MgHfZrIn (P4/nmm, No. 129) by r²SCAN => Hf NQCC (absolute value) 374 MHz, Hf NQR frequency ν_NQR (highest line) 80.2 MHz, Vzz at the Zr nucleus -0.57 ×10²¹ V/m², Zr-site field-gradient asymmetry parameter 0.00, Zr NQCC (absolute value) 2.45 MHz, Zr NQR frequency ν_NQR (highest line) 0.734 MHz
BaCuTe2S4 (I-42m, No. 121) by r²SCAN => S NQCC (absolute value) 26.5 MHz, S NQR frequency ν_NQR (highest line) 13.8 MHz
C10H8Cl3N3OS (P-1, No. 2) by r2SCAN+rVV10 => S NQCC (absolute value) 34.5 MHz, S NQR frequency ν_NQR (highest line) 17.5 MHz
Ruddlesden–Popper Na2Gd2Ti3O10 by r²SCAN => Gd NQCC (absolute value) 125 MHz, Gd NQR frequency ν_NQR (highest line) 62.3 MHz
Ti3PdAl2 (Cmmm, No. 65) by r²SCAN => Al NQCC (absolute value) 7.77 MHz, Al NQR frequency ν_NQR (highest line) 2.33 MHz
Pd6ZnAl (P4/mmm, No. 123) by r²SCAN => Al NQCC (absolute value) 0.806 MHz, Al NQR frequency ν_NQR (highest line) 0.242 MHz
Ca6Ge2NS (P21/c, No. 14) by r2SCAN+rVV10 => N NQCC (absolute value) 0.190 MHz, N NQR frequency ν_NQR (highest line) 0.179 MHz, Vzz at the S nucleus 0.77 ×10²¹ V/m², S-site field-gradient asymmetry parameter 0.70, S NQCC (absolute value) 1.29 MHz, S NQR frequency ν_NQR (highest line) 0.694 MHz
ScNiCu2 (I4/mmm, No. 139) by r²SCAN => Ni NQCC (absolute value) 30.5 MHz, Ni NQR frequency ν_NQR (highest line) 15.2 MHz, Vzz at the Cu nucleus -0.75 ×10²¹ V/m², Cu-site field-gradient asymmetry parameter 0.00, Cu NQCC (absolute value) 4.00 MHz, Cu NQR frequency ν_NQR (highest line) 2.00 MHz
SrAu2In (P63/mmc, No. 194) by r²SCAN => In NQCC (absolute value) 278 MHz, In NQR frequency ν_NQR (highest line) 46.4 MHz
CaEuFeNbO6 (F-43m, No. 216) by r2SCAN+U => O NQCC (absolute value) 0.219 MHz, O NQR frequency ν_NQR (highest line) 0.065 MHz
Ti4VH10 (I4/m, No. 87) by r²SCAN => V NQCC (absolute value) 1.06 MHz, V NQR frequency ν_NQR (highest line) 0.226 MHz
Ca8InGa2 (Immm, No. 71) by r²SCAN => Ga NQCC (absolute value) 14.4 MHz, Ga NQR frequency ν_NQR (highest line) 8.30 MHz
Sc2NiAs2 (P63/mmc, No. 194) by r²SCAN => Ni NQCC (absolute value) 6.33 MHz, Ni NQR frequency ν_NQR (highest line) 3.17 MHz
Na2MnGeF6 (R3, No. 146) by r2SCAN+U => Ge NQCC (absolute value) 6.63 MHz, Ge NQR frequency ν_NQR (highest line) 1.10 MHz
Sc3Zn (P63/mmc, No. 194) by r²SCAN => Zn NQCC (absolute value) 0.256 MHz, Zn NQR frequency ν_NQR (highest line) 0.068 MHz
alpha-BaAlF5 by r²SCAN => Al NQCC (absolute value) 5.17 MHz, Al NQR frequency ν_NQR (highest line) 1.54 MHz
TiVB4 (P6/mmm, No. 191) by r²SCAN => V NQCC (absolute value) 0.747 MHz, V NQR frequency ν_NQR (highest line) 0.160 MHz, Vzz at the B nucleus 0.29 ×10²¹ V/m², B-site field-gradient asymmetry parameter 0.00, B NQCC (absolute value) 0.283 MHz, B NQR frequency ν_NQR (highest line) 0.141 MHz
RbMgSnTe3 (P21/m, No. 11) by r2SCAN+rVV10 => Mg NQCC (absolute value) 1.70 MHz, Mg NQR frequency ν_NQR (highest line) 0.453 MHz, Vzz at the Sn nucleus 1.28 ×10²¹ V/m², Sn-site field-gradient asymmetry parameter 0.19
ZrPtIn2 (Cmcm, No. 63) by r²SCAN => In NQCC (absolute value) 133 MHz, In NQR frequency ν_NQR (highest line) 22.1 MHz
CaIrZnIn (C2/m) by r²SCAN => Zn NQCC (absolute value) 19.1 MHz, Zn NQR frequency ν_NQR (highest line) 5.71 MHz, Vzz at the In nucleus 7.51 ×10²¹ V/m², In-site field-gradient asymmetry parameter 0.89, In NQCC (absolute value) 140 MHz, In NQR frequency ν_NQR (highest line) 21.8 MHz
CaAgMoCl6 (P-31c, No. 163) by r2SCAN+U+rVV10 => Cl NQCC (absolute value) 21.9 MHz, Cl NQR frequency ν_NQR (highest line) 11.8 MHz
TlAgHfS3 (P21/m, No. 11) by r²SCAN => Hf NQCC (absolute value) 761 MHz, Hf NQR frequency ν_NQR (highest line) 146 MHz
Hf3N (P6322) by r²SCAN => N NQCC (absolute value) 0.088 MHz, N NQR frequency ν_NQR (highest line) 0.066 MHz
BaSr2Pt2 (P4/mbm) by r²SCAN => Sr NQCC (absolute value) 56.8 MHz, Sr NQR frequency ν_NQR (highest line) 9.46 MHz
MnTa4Se8 (F-43m, No. 216) by r²SCAN => Ta NQCC (absolute value) 173 MHz, Ta NQR frequency ν_NQR (highest line) 37.1 MHz
MgZr2In2 (P4/mbm, No. 127) by r²SCAN => Zr NQCC (absolute value) 26.7 MHz, Zr NQR frequency ν_NQR (highest line) 7.66 MHz, Vzz at the In nucleus -4.69 ×10²¹ V/m², In-site field-gradient asymmetry parameter 0.42, In NQCC (absolute value) 87.6 MHz, In NQR frequency ν_NQR (highest line) 14.4 MHz
BaZn2 (C2/c, No. 15) by r²SCAN => Zn NQCC (absolute value) 7.01 MHz, Zn NQR frequency ν_NQR (highest line) 1.96 MHz
RbBe2InCl6 (C2/c) by r2SCAN+rVV10 => Be NQCC (absolute value) 1.24 MHz, Be NQR frequency ν_NQR (highest line) 0.621 MHz, Vzz at the In nucleus 4.77 ×10²¹ V/m², In-site field-gradient asymmetry parameter 0.52, In NQCC (absolute value) 89.0 MHz, In NQR frequency ν_NQR (highest line) 14.5 MHz
FeNiGaAl (Pmmm, No. 47) by r²SCAN => Al NQCC (absolute value) 3.69 MHz, Al NQR frequency ν_NQR (highest line) 1.11 MHz
Sc2Ni5AlB2 (P4/mbm, No. 127) by r²SCAN => Al NQCC (absolute value) 3.39 MHz, Al NQR frequency ν_NQR (highest line) 1.02 MHz, Vzz at the B nucleus -0.24 ×10²¹ V/m², B-site field-gradient asymmetry parameter 0.77, B NQCC (absolute value) 0.240 MHz, B NQR frequency ν_NQR (highest line) 0.131 MHz
Sc3RuAl3Ge2 (P-62m, No. 189) by r²SCAN => Ru NQCC (absolute value) 13.5 MHz, Ru NQR frequency ν_NQR (highest line) 4.06 MHz, Vzz at the Al nucleus -3.17 ×10²¹ V/m², Al-site field-gradient asymmetry parameter 0.52, Al NQCC (absolute value) 11.3 MHz, Al NQR frequency ν_NQR (highest line) 3.22 MHz
CaMgPd5P2 (P4/mmm, No. 123) by r²SCAN => Mg NQCC (absolute value) 0.597 MHz, Mg NQR frequency ν_NQR (highest line) 0.179 MHz, Vzz at the P nucleus 5.16 ×10²¹ V/m², P-site field-gradient asymmetry parameter 0.00